| crystal | space group | system | functional | remark | result |
|---|---|---|---|---|---|
| CTe₃O | Cm | - | rev-vdW-DF2 | - | formation energy per atom 0.42 eV per atom |
| rhombohedral Sb | R-3m | - | PBE+D3(BJ) | doubtful | density of electronic states g(E) within roughly 0.4 eV on either side of the Fermi level 0.186 states/eV per atom |
| ordered Ge₀.₅Si₀.₅O₂ | P321 | - | DFT-LDA | doubtful: it includes the strain energy of another functional's geometry | formation energy per atom -2.48 eV per atom |
| ZrSeTe | - | sheet | GGA-PBE | - | mean nearest-neighbour distance 2.767 Å; distance between the outermost atomic planes 3.366 Å; lattice constant a 3.881 Å; mean bond length between the Zr site and its 6 nearest neighbours 2.807 Å |
| ordered Si₁.₅Ge₀.₅C | P3m1 | - | GGA-PBE | - | lattice constant a 3.208 Å; c 8.834 Å; calculated density 3.816 g cm⁻³; mean nearest-neighbour distance 1.986 Å |
| ZrWN | P3m1 | at the lattice parameters of ZrWC | GGA-PBE | - | resistivity–mean free path product in the basal plane 12.31 10⁻¹⁶ Ω m²; (ρλ)_c 10.79 10⁻¹⁶ Ω m² |
| CdZn₆Se₃Te₄ | R3m | - | LAK | doubtful: it includes the strain energy of another functional's geometry | formation energy per atom -0.68 eV per atom |
| MgAl₂ | Fd-3m | +1.5% (001) biaxial strain | MEAM (force field) | - | minimum optical phonon frequency ω_min at the Γ point (imaginary modes negative) 119.8 cm^-1 |
| hexagonal erbium disilicide | - | +2% [0001] uniaxial strain, lateral dimensions fixed | GGA-PBEsol | - | mean nearest-neighbour distance 2.558 Å; shortest Si nearest-neighbour distance 2.324 Å; distance from Si to its farthest first-shell neighbor 2.324 Å |
| GaAlN2 | P3m1 | +1.5% uniaxial strain along [0001] | PBE+D3(BJ) | - | calculated minimum direct energy gap 2.416 eV |
| WReS₂Se₂ | P-6m2 | +1.6% (11-20) biaxial strain | PBE+D3(BJ) | - | lattice constant a 3.186 Å; c 12.84 Å; calculated density 8.797 g cm⁻³; mean nearest-neighbour distance 2.473 Å; shortest W nearest-neighbour distance 2.411 Å; distance from W to its farthest first-shell neighbor 2.423 Å |
| CdSc₂Te₄ | I-4 | -1.5% axial strain in the [001] direction | GGA-PBE | - | CBM effective mass 0.54 m0 |
| hexagonal tungsten carbide | P-6m2 | at the lattice parameters of WN | GGA-PBE | - | density of electronic states g(E) within roughly 0.2 eV on either side of the Fermi level 0.128 states/eV per atom |
| LiRuN | P6₃mc | +0.8% (0001) biaxial strain | GGA-PBE | without LO-TO splitting | ω_max(Γ) 624 cm^-1 |
| NaMg₂Ta₃O₁₀ | P4/mmm | - | SevenNet-l3i5+D3(BJ) (machine-learned potential) | - | formation energy per atom -2.51 eV per atom |
| KRbSn₂O₃ | R-3m | +1.6% (0001) biaxial strain | HSE06@PBE | - | calculated minimum direct energy gap 1.636 eV |